First-principles data

formula & space group & system & theory & remark & result \\
\hline
Zr & P63/mmc & vacancy-mediated migration of Sc, on Zr's site, paired with a vacancy of Zr & r2SCAN meta-GGA & this method missed its lab check on differences between solutes & activation energy of diffusion with equilibrium vacancies 3.05 eV; activation energy of diffusion at a fixed vacancy concentration 0.76 eV \\
elementary step *HfHNCl → *HfHCl + *N on the Hf/N-terminated (100) facet of HfN & - & - & rev-vdW-DF2 & this method missed its lab check & activation barrier from the adsorbed reactant 3.10 eV \\